## gas-phase reaction PH2(SMe) → PH + MeSH
transition-state theory on PBE0-D3(BJ) results
remark: not checked against measurements; the saddle lies below the separated products; the products need a change of spin
lg(k∞/s⁻¹) at T = 200 °C: -10.3
lg(k∞/s⁻¹) at T = 300 °C: -6.1
lg(k∞/s⁻¹) at T = 400 °C: -3.2

## gas-phase reaction PH2Et → PH3 + C2H4
transition-state theory on PBE0-D3(BJ) results
remark: not checked against measurements
lg(k∞/s⁻¹) at T = 200 °C: -18.2
lg(k∞/s⁻¹) at T = 300 °C: -12.6
lg(k∞/s⁻¹) at T = 400 °C: -8.7

## gas-phase reaction Ti(NHEt)(NMe2)3 → Ti(NH2)(NMe2)3 + C2H4
transition-state theory on ωB97M(2)//PBE0-D3(BJ) results
remark: not checked against measurements
lg(k∞/s⁻¹) at T = 200 °C: -17.3
lg(k∞/s⁻¹) at T = 300 °C: -12.0
lg(k∞/s⁻¹) at T = 400 °C: -8.2

## gas-phase reaction ZnMe(nPr) → ZnHMe + propene
transition-state theory on PBE0-D3(BJ) results
remark: not checked against measurements
lg(k∞/s⁻¹) at T = 200 °C: -7.0
lg(k∞/s⁻¹) at T = 300 °C: -3.5
lg(k∞/s⁻¹) at T = 400 °C: -1.0

## the gas-phase reaction AlMe2(NEt2) → AlMe2(NHEt) + C2H4
transition-state theory on ωB97M(2)//PBE0-D3(BJ) results
remark: not checked against measurements
lg(k∞/s⁻¹) at T = 200 °C: -19.1
lg(k∞/s⁻¹) at T = 300 °C: -13.4
lg(k∞/s⁻¹) at T = 400 °C: -9.3

## gas-phase reaction Sn(NEtMe)4 → SnH(NEtMe)3 + MeN=CHMe
transition-state theory on r2SCAN-D4//PBE0-D3(BJ) results
remark: not checked against measurements
lg(k∞/s⁻¹) at T = 200 °C: -8.6
lg(k∞/s⁻¹) at T = 300 °C: -4.8
lg(k∞/s⁻¹) at T = 400 °C: -2.1

## gas-phase reaction PH2(NH2) → PH + NH3
transition-state theory on r2SCAN-D4//PBE0-D3(BJ) results
remark: not checked against measurements; the products need a change of spin
lg(k∞/s⁻¹) at T = 200 °C: -12.2
lg(k∞/s⁻¹) at T = 300 °C: -7.7
lg(k∞/s⁻¹) at T = 400 °C: -4.5

## gas-phase reaction ZrCl3(OiPr) → ZrHCl3 + Me2CO
transition-state theory on CCSD(T)//PBE0-D3(BJ) results
remark: not checked against measurements; the saddle lies below the separated products; a structure keeps a stray imaginary mode
lg(k∞/s⁻¹) at T = 200 °C: -10.7
lg(k∞/s⁻¹) at T = 300 °C: -5.6
lg(k∞/s⁻¹) at T = 400 °C: -2.3

## gas-phase reaction Se(tBu)2 → SeH(tBu) + Me2C=CH2
transition-state theory on ωB97M(2)//PBE0-D3(BJ) results
remark: not checked against measurements
lg(k∞/s⁻¹) at T = 200 °C: -10.8
lg(k∞/s⁻¹) at T = 300 °C: -6.4
lg(k∞/s⁻¹) at T = 400 °C: -3.3

## the gas-phase reaction Sn(iPr)(NMe2)3 → SnH(iPr)(NMe2)2 + MeN=CH2
transition-state theory on ωB97M-V//PBE0-D3(BJ) results
remark: not checked against measurements
lg(k∞/s⁻¹) at T = 200 °C: -13.4
lg(k∞/s⁻¹) at T = 300 °C: -8.7
lg(k∞/s⁻¹) at T = 400 °C: -5.4

## gas-phase reaction Hf(MeCp)(OtBu)3 → Hf(MeCp)(OH)(OtBu)2 + Me2C=CH2
transition-state theory on r2SCAN-D4//PBE0-D3(BJ) results
remark: not checked against measurements
lg(k∞/s⁻¹) at T = 200 °C: -12.1
lg(k∞/s⁻¹) at T = 300 °C: -7.7
lg(k∞/s⁻¹) at T = 400 °C: -4.5

## the gas-phase reaction La(nPr)3 → LaH(nPr)2 + propene
transition-state theory on r2SCAN-D4//PBE0-D3(BJ) results
remark: not checked against measurements; the saddle lies below the separated products
lg(k∞/s⁻¹) at T = 200 °C: 5.1
lg(k∞/s⁻¹) at T = 300 °C: 6.7
lg(k∞/s⁻¹) at T = 400 °C: 7.7

## gas-phase reaction GeCl3(NEtMe) → GeCl3(NHMe) + C2H4
transition-state theory on r2SCAN-D4//PBE0-D3(BJ) results
remark: not checked against measurements
lg(k∞/s⁻¹) at T = 200 °C: -16.7
lg(k∞/s⁻¹) at T = 300 °C: -11.4
lg(k∞/s⁻¹) at T = 400 °C: -7.7

## gas-phase reaction TaCl4(NHMe) → TaHCl4 + HN=CH2
transition-state theory on CCSD(T)//PBE0-D3(BJ) results
remark: not checked against measurements; the saddle lies below the separated products
lg(k∞/s⁻¹) at T = 200 °C: -8.1
lg(k∞/s⁻¹) at T = 300 °C: -4.4
lg(k∞/s⁻¹) at T = 400 °C: -1.8

## gas-phase reaction SnH3(OEt) → SnH3(OH) + C2H4
transition-state theory on CCSD(T)//PBE0-D3(BJ) results
remark: not checked against measurements
lg(k∞/s⁻¹) at T = 200 °C: -14.9
lg(k∞/s⁻¹) at T = 300 °C: -9.8
lg(k∞/s⁻¹) at T = 400 °C: -6.2

## gas-phase reaction MoEt6 → MoHEt5 + C2H4
transition-state theory on r2SCAN-D4//PBE0-D3(BJ) results
remark: not checked against measurements
lg(k∞/s⁻¹) at T = 200 °C: 3.1
lg(k∞/s⁻¹) at T = 300 °C: 5.0
lg(k∞/s⁻¹) at T = 400 °C: 6.3

## gas-phase reaction ZnHEt → ZnH2 + C2H4
transition-state theory on PBE0-D3(BJ) results
remark: not checked against measurements
lg(k∞/s⁻¹) at T = 200 °C: -7.5
lg(k∞/s⁻¹) at T = 300 °C: -4.0
lg(k∞/s⁻¹) at T = 400 °C: -1.4

## gas-phase reaction TiCl3(NHMe) → TiHCl3 + HN=CH2
transition-state theory on ωB97M-V//PBE0-D3(BJ) results
remark: not checked against measurements; the saddle lies below the separated products
lg(k∞/s⁻¹) at T = 200 °C: -10.0
lg(k∞/s⁻¹) at T = 300 °C: -6.0
lg(k∞/s⁻¹) at T = 400 °C: -3.1

## gas-phase reaction TeH(hmds) → Te + SiMe3(NHSiMe3), hmds: bis(trimethylsilyl)amido
transition-state theory on CCSD(T)//PBE0-D3(BJ) results
remark: not checked against measurements; the products need a change of spin
lg(k∞/s⁻¹) at T = 200 °C: -2.1
lg(k∞/s⁻¹) at T = 300 °C: 0.6
lg(k∞/s⁻¹) at T = 400 °C: 2.4

## gas-phase reaction InH2Cl → InH + HCl
transition-state theory on ωB97M-V//PBE0-D3(BJ) results
remark: not checked against measurements
lg(k∞/s⁻¹) at T = 200 °C: -7.9
lg(k∞/s⁻¹) at T = 300 °C: -4.2
lg(k∞/s⁻¹) at T = 400 °C: -1.5

## gas-phase reaction Zr(NEt2)(OMe)3 → Zr(NHEt)(OMe)3 + C2H4
transition-state theory on PBE0-D3(BJ) results
remark: not checked against measurements
lg(k∞/s⁻¹) at T = 200 °C: -16.5
lg(k∞/s⁻¹) at T = 300 °C: -11.2
lg(k∞/s⁻¹) at T = 400 °C: -7.5

## gas-phase reaction SnH3(OtBu) → SnH2 + tBuOH
transition-state theory on ωB97M(2)//PBE0-D3(BJ) results
remark: not checked against measurements
lg(k∞/s⁻¹) at T = 200 °C: -8.8
lg(k∞/s⁻¹) at T = 300 °C: -4.9
lg(k∞/s⁻¹) at T = 400 °C: -2.2

## gas-phase reaction HfCl3(NHiPr) → HfCl3(NH2) + propene
transition-state theory on CCSD(T)//PBE0-D3(BJ) results
remark: not checked against measurements
lg(k∞/s⁻¹) at T = 200 °C: -18.7
lg(k∞/s⁻¹) at T = 300 °C: -12.9
lg(k∞/s⁻¹) at T = 400 °C: -8.8

## the gas-phase reaction Hf(NHtBu)(NMe2)3 → Hf(NH2)(NMe2)3 + Me2C=CH2
transition-state theory on PBE0-D3(BJ) results
remark: not checked against measurements
lg(k∞/s⁻¹) at T = 200 °C: -18.0
lg(k∞/s⁻¹) at T = 300 °C: -12.6
lg(k∞/s⁻¹) at T = 400 °C: -8.7